Calculated properties

| formula | space group | theory | result | measured |
|---|---|---|---|---|
| MgO (magnesium oxide) | P4_2/mnm, No. 136 | HISS | calculated smallest direct gap 6.085 eV | MgO (rock salt, Fm-3m): band gap = 7.7 eV |
| InSbS2 | P4/mmm | MACE-MPA-0 (machine-learned potential) | E_f -0.18 eV per atom | - |